DFT results

1. AgBC4N4 (silver tetracyanoborate) (space group P-43m, #215), substitutional chlorine impurity at the silver site (Cl_Ag), 1 of 4 replaced: HSE06 hybrid DFT (remark: doubtful: it includes the strain energy of another functional's geometry) energy of substitution 2.38 eV
2. elpasolite UNaCs2Cl6, substitutional selenium impurity at the chlorine site (Se_Cl), dopant: Se, 16.7%: DFT (PBEsol) total spin moment per cell 2 μ_B, largest local magnetic moment (spin contribution) 1.881 μ_B
3. H2MnOCl2 (space group Pnma, #62), substitutional phosphorus impurity at the oxygen site (P_O), dopant: P, 12.5%: r2SCAN meta-GGA total spin moment per cell 39 μ_B
4. chalcostibite copper antimony disulfide: DFT (PBEsol) electron effective mass 0.73 mₑ